DFT results

| compound | space group | functional | remark | formation energy from the elements [eV/atom] | lab value |
|---|---|---|---|---|---|
| CaCdBi | I4/mmm | GGA-PBEsol | - | -0.51 | - |
| Hf₂Al | I4/mmm | revTPSS | - | -0.26 | - |
| vacancy-ordered double perovskite Cs₂GeCl₆ | - | GGA-PBEsol | - | -1.49 | formation enthalpy = -1451 kJ/mol (single crystal, 298 K) |
| CaPbSSe | R3m | PET-OMAD-S (machine-learned potential) | - | -1.31 | - |
| HfMoSi2C4 | P3m1 | rev-vdW-DF2 | doubtful: it includes the strain energy of another functional's geometry | 0.03 | - |
| RbScC₂O₆ | R-3 | DFT-LDA | doubtful: it includes the strain energy of another functional's geometry | -2.41 | - |
| La₂RuC | Immm | GGA-PBEsol | - | -0.14 | - |
| In₂Ga₂S₃Se | P3m1 | PBEsol+D3(BJ) | - | -0.58 | - |